Relaxed structures from a DFT study of Al(CH3)2Cl adsorbed on Al/Ni-terminated NiAl(110) precovered with 1.2 iPr-amd per nm²

They can include metastable forms and reference structures, such as a clean host or a free molecule. Learned potentials proposed many of the starting structures, and made any amorphous part.

A slab (Al57C18ClH40N4Ni56), relaxed in rev-vdW-DF2 with the first 56 atoms held:
176
Lattice="14.112 0 0 -4.704 11.6418 0 0 0 25" pbc="T T F"
Ni 0 0 6
Ni 7.056 0 6
Al 4.704 0.832 6
Al 11.76 0.832 6
Ni 2.352 1.663 6
Ni 9.408 1.663 6
Al 0 2.495 6
Al 7.056 2.495 6
Ni 4.704 3.326 6
Ni 11.76 3.326 6
Al 2.352 4.158 6
Al 9.408 4.158 6
Ni 0 4.989 6
Ni 7.056 4.989 6
Al -2.352 5.821 6
Al 4.704 5.821 6
Ni 2.352 6.652 6
Ni 9.408 6.652 6
Al 0 7.484 6
Al 7.056 7.484 6
Ni -2.352 8.316 6
Ni 4.704 8.316 6
Al 2.352 9.147 6
Al 9.408 9.147 6
Ni 0 9.979 6
Ni 7.056 9.979 6
Al -2.352 10.81 6
Al 4.704 10.81 6
Ni 3.528 0 8.037
Ni 10.584 0 8.037
Al 1.176 0.832 8.037
Al 8.232 0.832 8.037
Ni 5.88 1.663 8.037
Ni 12.936 1.663 8.037
Al 3.528 2.495 8.037
Al 10.584 2.495 8.037
Ni 1.176 3.326 8.037
Ni 8.232 3.326 8.037
Al -1.176 4.158 8.037
Al 5.88 4.158 8.037
Ni 3.528 4.989 8.037
Ni 10.584 4.989 8.037
Al 1.176 5.821 8.037
Al 8.232 5.821 8.037
Ni -1.176 6.652 8.037
Ni 5.88 6.652 8.037
Al 3.528 7.484 8.037
Al 10.584 7.484 8.037
Ni 1.176 8.316 8.037
Ni 8.232 8.316 8.037
Al -1.176 9.147 8.037
Al 5.88 9.147 8.037
Ni -3.528 9.979 8.037
Ni 3.528 9.979 8.037
Al 1.176 10.81 8.037
Al 8.232 10.81 8.037
Ni 0.054 0.038 10.039
Al 11.776 0.85 10.036
Ni 2.325 1.662 10.039
Ni 9.421 1.67 10.018
Al 0.001 2.506 10.048
Al 7.061 2.485 10.033
Ni 4.67 3.299 9.986
Ni 11.762 3.343 10.043
Ni -0.005 4.976 10.03
Al 11.739 5.829 10.037
Ni 2.367 6.628 10.008
Al 2.366 9.128 10.046
Al -2.331 10.803 10.038
Al 4.694 0.814 10.051
Al 2.333 4.141 10.07
Al 9.409 4.167 10.058
Ni 7.06 5.012 10.13
Al 4.705 5.81 10.095
Ni 9.379 6.683 10.082
Al 0.008 7.477 10.062
Ni -2.318 8.316 10.053
Ni 4.743 8.301 10.105
Al 9.42 9.161 10.053
Ni 7.039 9.968 10.077
Al 4.695 10.821 10.059
Ni 2.327 11.614 10.071
Al 7.045 7.477 10.162
Ni 0.013 9.96 10.185
Ni 10.619 0.058 11.945
Ni 5.896 1.616 11.937
Ni -1.205 6.629 11.939
Ni 1.217 8.286 11.942
Ni -1.206 11.623 11.945
Ni 12.957 1.716 11.971
Ni 8.226 3.326 11.952
Ni 3.48 4.93 11.989
Ni 10.589 5.001 11.985
Ni 8.329 8.406 12.037
Ni -3.452 10.008 11.959
Ni 3.502 9.964 11.969
Al 8.285 10.904 12.036
Al 8.26 0.829 12.139
Ni 1.109 3.28 12.053
Al 5.803 4.013 12.058
Al 1.166 5.798 12.143
Al 3.507 2.455 12.153
Al 10.573 2.517 12.19
Al -1.187 4.186 12.175
Al 8.3 5.866 12.245
Ni 5.79 6.439 12.219
Al 3.504 7.45 12.165
Al 10.608 7.517 12.159
Al 5.843 9.236 12.193
Al 1.205 0.81 12.404
Al 1.178 10.792 12.432
Al -1.138 9.145 12.47
N 6.976 8.577 13.623
N 7.117 6.165 13.822
C 6.393 7.32 14.028
H 7.518 4.166 14.109
H -1.239 7.024 14.055
H 5.956 1.169 14.187
H 8.113 10.206 14.194
N -0.493 8.903 14.343
N 0.779 10.83 14.346
Al 0.535 2.983 14.484
C 7.465 9.484 14.736
H 5.712 10.787 14.718
Cl 0.923 0.665 14.839
C 7.208 5.004 14.776
H 5.097 4.404 14.861
H 4.717 8.306 14.92
C 5.826 0.455 15.037
H 4.64 6.54 15.045
C -0.936 7.625 14.95
C 0.244 9.794 15.011
H 12.207 2.332 15.108
H 12.29 4.1 15.089
H 1.086 6.838 15.083
C 5.315 7.4 15.09
H 3.246 11.639 15.114
H 3.757 1.049 15.194
H 3 3.256 15.218
H 2.213 4.84 15.246
H 9.288 5.529 15.177
H 9.066 8.098 15.178
H -2.946 8.378 15.195
C -1.256 3.19 15.351
C 6.41 10.338 15.443
C 2.066 3.774 15.479
C 5.972 4.518 15.519
H -0.194 5.718 15.601
C 0.132 6.768 15.627
C 8.381 5.237 15.73
C 8.378 8.765 15.715
C 7.18 0.455 15.756
C 4.649 1.013 15.836
C -2.215 7.789 15.767
H 6.217 3.524 15.921
H 7.49 1.493 15.959
H -2.65 6.799 15.98
H 6.927 11.164 15.958
H 5.744 7.459 16.106
H 4.866 2.033 16.177
H 5.836 9.781 16.196
H 8.599 4.298 16.262
H 8.972 9.504 16.273
H -1.098 3.2 16.445
H 5.697 5.155 16.37
H 7.809 8.174 16.447
H 8.153 6.01 16.476
H 1.457 8.95 16.546
C 0.563 9.59 16.473
H 1.908 3.671 16.569
H 4.388 0.423 16.725
H 0.309 7.022 16.68
H -2.052 8.3 16.727
H 2.472 11.558 16.714
H -0.253 9.105 17.016
H 0.799 10.529 16.971

A slab (Al57C18ClH40N4Ni56), relaxed in rev-vdW-DF2 with the first 56 atoms held:
176
Lattice="14.112 0 0 -4.704 11.6418 0 0 0 25" pbc="T T F"
Ni 0 0 6
Ni 7.056 0 6
Al 4.704 0.832 6
Al 11.76 0.832 6
Ni 2.352 1.663 6
Ni 9.408 1.663 6
Al 0 2.495 6
Al 7.056 2.495 6
Ni 4.704 3.326 6
Ni 11.76 3.326 6
Al 2.352 4.158 6
Al 9.408 4.158 6
Ni 0 4.989 6
Ni 7.056 4.989 6
Al -2.352 5.821 6
Al 4.704 5.821 6
Ni 2.352 6.652 6
Ni 9.408 6.652 6
Al 0 7.484 6
Al 7.056 7.484 6
Ni -2.352 8.316 6
Ni 4.704 8.316 6
Al 2.352 9.147 6
Al 9.408 9.147 6
Ni 0 9.979 6
Ni 7.056 9.979 6
Al -2.352 10.81 6
Al 4.704 10.81 6
Ni 3.528 0 8.037
Ni 10.584 0 8.037
Al 1.176 0.832 8.037
Al 8.232 0.832 8.037
Ni 5.88 1.663 8.037
Ni 12.936 1.663 8.037
Al 3.528 2.495 8.037
Al 10.584 2.495 8.037
Ni 1.176 3.326 8.037
Ni 8.232 3.326 8.037
Al -1.176 4.158 8.037
Al 5.88 4.158 8.037
Ni 3.528 4.989 8.037
Ni 10.584 4.989 8.037
Al 1.176 5.821 8.037
Al 8.232 5.821 8.037
Ni -1.176 6.652 8.037
Ni 5.88 6.652 8.037
Al 3.528 7.484 8.037
Al 10.584 7.484 8.037
Ni 1.176 8.316 8.037
Ni 8.232 8.316 8.037
Al -1.176 9.147 8.037
Al 5.88 9.147 8.037
Ni -3.528 9.979 8.037
Ni 3.528 9.979 8.037
Al 1.176 10.81 8.037
Al 8.232 10.81 8.037
Al 4.694 0.844 10.034
Ni 4.686 3.346 9.993
Al 9.436 4.152 10.032
Ni 2.372 6.671 9.98
Ni 9.395 6.651 10.038
Al -0.013 7.493 10.028
Ni -2.371 8.312 10.021
Ni 4.717 8.316 10.03
Al 2.357 9.171 10.049
Ni 7.032 9.95 10.003
Al 4.692 10.824 10.034
Ni 0.016 0.007 10.089
Al 11.753 0.826 10.065
Ni 2.321 1.659 10.093
Ni 9.378 1.663 10.069
Al 7.051 2.494 10.062
Ni 11.809 3.308 10.093
Al 2.345 4.159 10.08
Ni -0.001 4.963 10.136
Ni 7.067 5 10.054
Al 4.736 5.845 10.083
Al 11.76 5.816 10.051
Al 7.035 7.465 10.095
Al 9.382 9.125 10.055
Ni 0.018 10.003 10.064
Al -2.345 10.793 10.065
Ni 7.048 0.013 10.193
Al 0.02 2.503 10.168
Ni 5.827 1.658 11.938
Ni 8.265 3.366 11.941
Ni 1.134 8.372 11.926
Ni 3.565 10.005 11.95
Ni 3.577 0.017 11.97
Ni 12.869 1.597 12.047
Ni 3.548 5.039 11.953
Ni 10.609 4.979 11.974
Ni -1.185 6.662 11.951
Ni -3.566 9.919 11.956
Ni 5.808 11.637 11.973
Al 5.878 4.116 12.108
Al 8.291 5.798 12.146
Al 1.222 5.971 12.072
Al 3.491 7.54 12.11
Ni 8.172 8.252 12.066
Al 8.165 10.716 12.063
Al 1.232 0.724 12.185
Al 3.55 2.526 12.152
Al 10.579 2.482 12.162
Ni 1.275 3.55 12.227
Ni 5.899 6.658 12.166
Al 10.58 7.469 12.178
Al -1.21 9.16 12.154
Al 5.862 9.191 12.15
Al -1.211 4.149 12.331
Al 8.202 0.852 12.463
Al 1.188 10.825 12.463
N 0.131 1.392 13.613
N -0.049 3.797 13.914
C 0.743 2.649 13.977
H 8.205 3.003 14.04
H 1.166 8.789 14.163
N 7.607 1.075 14.348
H 8.338 11.482 14.257
Al 7.349 7.806 14.438
N 1.7 10.748 14.358
H -1.691 6.019 14.6
Cl 5.531 6.346 14.578
H 0.719 6.622 14.572
C 13.729 0.555 14.759
H 2.501 1.72 14.797
H -3.4 10.815 14.75
C 7.98 2.38 14.944
H 3.418 8.698 14.914
C 6.944 0.137 15.028
C 1.844 2.572 15.022
H 2.459 3.48 15.025
H 2.004 5.446 14.952
H 9.072 5.882 15.044
C 1.398 9.46 15.027
H 5.753 9.895 14.962
H 10.054 1.795 15.111
H 5.916 3.05 15.121
C -0.056 4.675 15.145
H 12.184 2.019 15.156
C 0.992 5.777 15.224
H 11.883 4.48 15.314
H -0.693 9.966 15.321
C -1.452 5.257 15.359
C 8.792 6.869 15.446
C 6.58 9.35 15.445
H 9.709 7.485 15.453
C -4.045 11.336 15.477
C 12.861 1.361 15.718
C 9.298 2.321 15.712
C 6.872 3.151 15.661
H 7.132 4.219 15.668
C 2.637 8.841 15.677
H 7.363 10.087 15.683
H 9.656 3.345 15.909
C 0.118 9.46 15.871
H 1.446 2.422 16.041
H 0.132 3.98 15.978
H 2.4 7.857 16.103
H -0.201 8.423 16.056
H 9.545 10.566 16.069
H 1.293 0.266 16.168
H 12.254 0.681 16.333
H 1.023 6.156 16.258
H -0.65 1.978 16.404
H -1.498 5.736 16.35
H 6.203 8.942 16.4
C 6.734 0.267 16.519
H 8.463 6.733 16.492
H 3.078 9.451 16.477
H 5.766 0.759 16.7
H 9.218 1.798 16.677
H 6.72 2.844 16.704
H 0.226 9.954 16.846
H 7.518 0.858 16.995
H 1.993 10.934 17.005

A slab (Al57C18ClH40N4Ni56), relaxed in rev-vdW-DF2 with the first 56 atoms held:
176
Lattice="14.112 0 0 -4.704 11.6418 0 0 0 25" pbc="T T F"
Ni 0 0 6
Ni 7.056 0 6
Al 4.704 0.832 6
Al 11.76 0.832 6
Ni 2.352 1.663 6
Ni 9.408 1.663 6
Al 0 2.495 6
Al 7.056 2.495 6
Ni 4.704 3.326 6
Ni 11.76 3.326 6
Al 2.352 4.158 6
Al 9.408 4.158 6
Ni 0 4.989 6
Ni 7.056 4.989 6
Al -2.352 5.821 6
Al 4.704 5.821 6
Ni 2.352 6.652 6
Ni 9.408 6.652 6
Al 0 7.484 6
Al 7.056 7.484 6
Ni -2.352 8.316 6
Ni 4.704 8.316 6
Al 2.352 9.147 6
Al 9.408 9.147 6
Ni 0 9.979 6
Ni 7.056 9.979 6
Al -2.352 10.81 6
Al 4.704 10.81 6
Ni 3.528 0 8.037
Ni 10.584 0 8.037
Al 1.176 0.832 8.037
Al 8.232 0.832 8.037
Ni 5.88 1.663 8.037
Ni 12.936 1.663 8.037
Al 3.528 2.495 8.037
Al 10.584 2.495 8.037
Ni 1.176 3.326 8.037
Ni 8.232 3.326 8.037
Al -1.176 4.158 8.037
Al 5.88 4.158 8.037
Ni 3.528 4.989 8.037
Ni 10.584 4.989 8.037
Al 1.176 5.821 8.037
Al 8.232 5.821 8.037
Ni -1.176 6.652 8.037
Ni 5.88 6.652 8.037
Al 3.528 7.484 8.037
Al 10.584 7.484 8.037
Ni 1.176 8.316 8.037
Ni 8.232 8.316 8.037
Al -1.176 9.147 8.037
Al 5.88 9.147 8.037
Ni -3.528 9.979 8.037
Ni 3.528 9.979 8.037
Al 1.176 10.81 8.037
Al 8.232 10.81 8.037
Ni 0.051 0.037 10.034
Al 4.693 0.817 10.045
Al 11.776 0.851 10.031
Ni 2.326 1.663 10.04
Ni 9.419 1.674 10.016
Al 0.002 2.506 10.047
Al 7.061 2.487 10.035
Ni 4.679 3.306 9.994
Ni 11.763 3.345 10.039
Ni -0.004 4.977 10.029
Al 11.737 5.832 10.032
Ni 2.374 6.629 10.009
Al 2.359 9.129 10.041
Al -2.333 10.804 10.037
Al 2.339 4.144 10.067
Al 9.406 4.169 10.058
Ni 7.057 5.016 10.139
Al 4.712 5.817 10.1
Ni 9.364 6.676 10.098
Al 0.011 7.48 10.067
Ni -2.319 8.318 10.057
Ni 4.73 8.319 10.082
Al 9.416 9.156 10.052
Ni 7.034 9.967 10.075
Al 4.69 10.829 10.06
Ni 2.323 11.616 10.065
Al 7.034 7.473 10.171
Ni 0.012 9.964 10.186
Ni 10.623 0.072 11.939
Ni 5.892 1.607 11.934
Ni -1.208 6.62 11.935
Ni -1.202 11.627 11.94
Ni 12.957 1.712 11.966
Ni 1.117 3.284 12.046
Ni 8.234 3.32 11.952
Ni 3.494 4.933 11.987
Ni 10.592 5.003 11.977
Ni 1.228 8.296 11.951
Ni 8.311 8.399 12.032
Ni -3.462 10.011 11.954
Ni 3.476 9.963 11.966
Al 8.285 10.902 12.034
Al 8.256 0.824 12.138
Al 3.513 2.457 12.15
Al 5.827 4.013 12.086
Al 1.172 5.798 12.131
Al 10.58 2.518 12.178
Al -1.182 4.18 12.175
Ni 5.801 6.438 12.249
Al 3.518 7.45 12.158
Al 10.598 7.513 12.158
Al 5.819 9.257 12.176
Al 8.29 5.835 12.317
Al 1.207 0.814 12.407
Al -1.151 9.134 12.447
Al 1.164 10.787 12.47
N 6.947 8.63 13.6
N 7.191 6.231 13.921
H -1.147 6.991 14.042
C 6.371 7.361 13.985
H 5.974 1.171 14.189
H 8.11 10.239 14.193
N -0.56 8.928 14.32
N 0.69 10.868 14.388
Al 0.609 3.041 14.484
H 6.631 3.391 14.586
H 9.006 4.171 14.64
C 7.462 9.503 14.72
H 5.734 10.831 14.736
H 4.594 8.24 14.822
Cl 0.96 0.714 14.853
H 1.151 6.913 14.857
C -0.89 7.62 14.933
H 5.272 4.472 15.011
C 5.288 7.418 15.05
C 0.029 9.906 15.032
C 5.808 0.485 15.054
H 12.262 2.466 15.128
H 3.096 3.344 15.12
H -1.7 4.232 15.092
H 4.711 6.485 15.085
H 9.087 8.129 15.086
H 3.208 11.573 15.061
C 7.265 5.382 15.169
C 6.31 4.204 15.257
H 2.268 4.898 15.27
H 9.413 5.757 15.34
H -2.952 8.17 15.264
C -1.169 3.302 15.36
C 8.704 4.918 15.39
H 3.729 0.99 15.462
C 2.163 3.818 15.455
C 6.416 10.346 15.453
C 0.302 6.9 15.56
C 7.167 0.363 15.749
C 8.389 8.751 15.663
H 0.031 5.853 15.756
C -2.16 7.611 15.782
C 4.724 1.165 15.895
H 4.894 2.247 15.9
H -2.499 6.571 15.918
H 7.02 6.07 15.992
H 6.938 11.144 16.006
H 7.522 1.36 16.054
H 5.7 7.607 16.057
H 5.822 9.77 16.175
H 6.326 3.814 16.287
H 8.972 9.469 16.259
H 8.786 4.454 16.386
H 7.838 8.105 16.364
H -1.007 3.318 16.454
H 2.063 3.656 16.544
H 0.652 7.33 16.509
C -0.123 9.939 16.534
H 2.428 11.37 16.647
H -2.031 8.055 16.779
H -1.061 10.459 16.784
H 4.711 0.84 16.943
H -0.189 8.935 16.953
H 0.704 10.459 17.022

A slab (Al57C18ClH40N4Ni56), relaxed in rev-vdW-DF2 with the first 56 atoms held:
176
Lattice="14.112 0 0 -4.704 11.6418 0 0 0 25" pbc="T T F"
Ni 0 0 6
Ni 7.056 0 6
Al 4.704 0.832 6
Al 11.76 0.832 6
Ni 2.352 1.663 6
Ni 9.408 1.663 6
Al 0 2.495 6
Al 7.056 2.495 6
Ni 4.704 3.326 6
Ni 11.76 3.326 6
Al 2.352 4.158 6
Al 9.408 4.158 6
Ni 0 4.989 6
Ni 7.056 4.989 6
Al -2.352 5.821 6
Al 4.704 5.821 6
Ni 2.352 6.652 6
Ni 9.408 6.652 6
Al 0 7.484 6
Al 7.056 7.484 6
Ni -2.352 8.316 6
Ni 4.704 8.316 6
Al 2.352 9.147 6
Al 9.408 9.147 6
Ni 0 9.979 6
Ni 7.056 9.979 6
Al -2.352 10.81 6
Al 4.704 10.81 6
Ni 3.528 0 8.037
Ni 10.584 0 8.037
Al 1.176 0.832 8.037
Al 8.232 0.832 8.037
Ni 5.88 1.663 8.037
Ni 12.936 1.663 8.037
Al 3.528 2.495 8.037
Al 10.584 2.495 8.037
Ni 1.176 3.326 8.037
Ni 8.232 3.326 8.037
Al -1.176 4.158 8.037
Al 5.88 4.158 8.037
Ni 3.528 4.989 8.037
Ni 10.584 4.989 8.037
Al 1.176 5.821 8.037
Al 8.232 5.821 8.037
Ni -1.176 6.652 8.037
Ni 5.88 6.652 8.037
Al 3.528 7.484 8.037
Al 10.584 7.484 8.037
Ni 1.176 8.316 8.037
Ni 8.232 8.316 8.037
Al -1.176 9.147 8.037
Al 5.88 9.147 8.037
Ni -3.528 9.979 8.037
Ni 3.528 9.979 8.037
Al 1.176 10.81 8.037
Al 8.232 10.81 8.037
Ni 2.365 1.672 10.008
Al 7.035 2.462 10.036
Ni 4.71 3.318 10.04
Al 2.37 4.165 10.038
Ni 7.051 4.965 10.025
Ni 2.368 6.64 9.997
Ni 9.412 6.646 10.023
Al 0.005 7.484 10.035
Ni 4.719 8.325 10.027
Al 9.398 9.133 10.042
Ni 7.051 9.98 10.048
Ni 9.397 11.629 10.014
Al 4.713 0.826 10.057
Al 11.749 0.826 10.055
Ni 9.411 1.684 10.07
Al 0.004 2.486 10.072
Al 9.43 4.158 10.101
Ni -0.01 4.976 10.065
Al 4.714 5.822 10.061
Al 11.747 5.805 10.107
Al 7.055 7.48 10.06
Ni -2.338 8.326 10.061
Al 2.356 9.147 10.07
Al -2.347 10.81 10.077
Al 4.716 10.828 10.053
Ni 2.344 11.614 10.073
Ni 11.766 3.324 10.171
Ni 0.006 9.977 10.186
Ni 1.249 3.342 11.938
Ni 8.126 3.292 11.927
Ni 1.169 8.277 11.94
Ni -3.576 9.952 11.945
Ni 3.554 0.043 11.96
Ni 10.591 0.01 12.012
Ni 5.871 1.625 12.01
Ni 12.919 1.615 11.954
Ni 3.534 4.98 11.979
Ni -1.128 6.698 11.96
Ni 5.873 6.652 11.994
Ni 8.24 8.32 11.982
Ni 3.579 9.99 11.956
Al 1.179 0.829 12.134
Ni 10.582 4.973 12.106
Al 1.214 5.843 12.128
Al 8.203 5.847 12.085
Al 3.535 7.473 12.125
Al 10.587 7.454 12.13
Al 8.229 0.823 12.168
Al 3.541 2.486 12.199
Al 5.852 4.15 12.178
Al 5.897 9.142 12.192
Al 8.23 10.809 12.206
Al 10.589 2.479 12.331
Al -1.109 4.176 12.28
Al -1.189 9.164 12.392
Al 1.168 10.78 12.472
H 8.547 3.704 13.82
N 10.581 3.743 14.028
H 3.144 9.921 14.018
H 0.793 3.866 14.104
H -3.154 9.459 14.095
N -1.238 3.951 14.228
N -1.131 9.534 14.322
N 1.128 10.012 14.322
C 9.242 3.787 14.696
H 9.218 5.962 14.706
C 11.703 3.796 14.814
C 0.059 3.9 14.944
H 2.373 7.683 14.908
C 2.479 9.857 14.919
H 0.22 6.061 15.026
C -2.461 9.478 14.972
C 0.014 9.687 14.996
H 3.746 4.973 15.07
H -2.428 7.309 15.135
H -2.63 11.629 15.097
H 4.817 1.418 15.243
H -0.022 1.742 15.166
H 9.347 1.663 15.152
H 7.337 0.333 15.303
C 8.889 5.125 15.341
H 7.792 2.431 15.509
H 7.794 5.2 15.452
H 5.228 5.824 15.532
H 3.891 8.357 15.539
C 2.797 8.491 15.524
C 8.884 2.576 15.556
C 0.34 2.616 15.729
C 0.369 5.197 15.695
C -2.756 8.179 15.729
C -2.866 10.751 15.717
H 1.431 2.511 15.839
C 2.911 11.032 15.79
C 4.43 5.164 15.912
H 10.269 8.094 15.886
H -3.954 10.733 15.886
H 4.006 11.013 15.907
H 1.422 5.192 16.018
C 4.626 1.687 16.297
C 11.606 3.598 16.304
H 9.318 5.268 16.344
H 3.541 1.568 16.456
H 11.539 2.521 16.525
C 0.055 9.428 16.483
H 9.148 2.676 16.616
H -0.258 5.348 16.587
H 2.438 8.37 16.555
H -0.098 2.595 16.736
Al 5.153 3.525 16.677
H 10.721 4.077 16.725
H 3.89 5.734 16.687
H -2.27 8.129 16.714
H 0.118 8.344 16.665
H -2.381 10.879 16.695
H 12.482 3.997 16.816
H 2.468 11.025 16.798
H 5.145 0.964 16.943
H -0.854 9.79 16.967
H 0.909 9.91 16.961
Cl 6.563 3.804 18.263
